compound & symmetry & system & theory & net spin magnetisation per cell [Bohr magnetons] & largest atomic spin magnetic moment [Bohr magnetons] \\
\hline
Sr3Lu4O9 & R3 & Er substituting for Lu (site 1 of 4), 1 in 8 & DFT-r2SCAN & 3 & 2.924 \\